Calculated properties

Within r²SCAN, Ag2Au3Ba3 [Cmcm, orthorhombic] is found to have an E_form of -0.62 eV per atom.

VHf2S4Se2 [C2/m, monoclinic] was studied in rVV10, where its E_form equals -1.28 eV per atom.

An ultrathin sheet of HfSn2SiO6 [R3, rhombohedral] (1L) was studied in rVV10, where its E_form equals -2.35 eV per atom.

ZrPtNi4 [F-43m] was studied in GGA-PBEsol, where its E_form equals -0.52 eV per atom.

Within HSE, SrAc2S2H4 [I4/mmm] is found to have an E_form of -1.36 eV per atom.

Within GGA-PBEsol, TiVO4 [Imm2] is found to have an E_form of -2.74 eV per atom.

Within GGA-PBEsol, Zn4Pt4Rh3IrSc4 [P-43m, cubic] is found to have an E_form of -0.83 eV per atom.

Pb2AcNaSeS3 [Imm2, orthorhombic] was studied in r²SCAN, where its E_form equals -1.36 eV per atom.